crystal & symmetry & system & method & result \\
\hline
Y$_2$PdGe & P2$_1$/m & (1 1 0) surface plane, 10.0 Å thin film & HSE06 & density of states within about 0.2 eV of the Fermi energy 0.538 states/eV per atom \\
Ga$_2$Al$_2$N$_3$P & R3m & (11$\bar{2}$0) surface plane, 6.5 Å thin film & HSE06 & electron affinity (EA) 3.41 eV \\